First-principles data

tetragonal Nb4N3, -2.4% (001) biaxial strain, out-of-plane dimension fixed
functional: LDA
theoretical VBM–CBM gap: 0.0 eV
measured: unstrained Nb4N3 (tetragonal, I4/mmm): band gap 0 eV (a metal, no gap)

InAl5Sb6 in P31m, +2.4% (10-10) biaxial strain
functional: RPBE
theoretical VBM–CBM gap: 0.5 eV

In4P2AsSb in P-4m2, -0.75% (001) biaxial strain
functional: HSE06
theoretical VBM–CBM gap: 0.4 eV

WTaSi in Cmcm
functional: LDA
theoretical VBM–CBM gap: 0.0 eV

SrV2C2 in P4mm, spin polarisation off
functional: RPBE
theoretical VBM–CBM gap: 0.0 eV

Y2AlSi2 in Immm, -0.75% (001) biaxial strain
functional: r2SCAN
theoretical VBM–CBM gap: 0.0 eV

hafnium(IV) oxide (HfO2) in P42/nmc
functional: r2SCANh
theoretical VBM–CBM gap: 6.1 eV
measured: HfO2 (phase not stated): band gap 5.8 eV (approximate)

Fe2Ni5 in Immm
functional: optB88-vdW
theoretical VBM–CBM gap: 0.0 eV

barium aluminum tantalate (Ba2AlTaO6) in P4/mmm, +2% (001) biaxial strain, out-of-plane dimension fixed
functional: RPBE
theoretical VBM–CBM gap: 0.9 eV

Ge5SiN8 in I-4, +3% (001) biaxial strain, out-of-plane dimension fixed
functional: LAK
theoretical VBM–CBM gap: 2.1 eV

beta-Ga2Se3 in Cc
functional: PBE0@PBE
theoretical VBM–CBM gap: 2.5 eV
measured: band gap 2.04 eV (β, 77 K, indirect, electroabsorption)

As4S4TeSe in Imm2, -3% uniaxial strain along [100]
functional: HSE06@PBE
theoretical VBM–CBM gap: 2.1 eV